Calculated properties

- Al2Ga2YLa in #164, neutral lanthanum vacancy defect (Vac(La)), relative to the pure elements, supercell of 24 atoms: DFT-LDA (remark: doubtful: it includes the strain energy of another functional's geometry) defect formation enthalpy ΔHf 4.30 eV
- Cu15Ni in #187, neutral copper vacancy defect (Vac(Cu)) (site 3 of 5), Cu-rich limit, 48-atom supercell: GGA-PBEsol defect formation enthalpy ΔHf 1.44 eV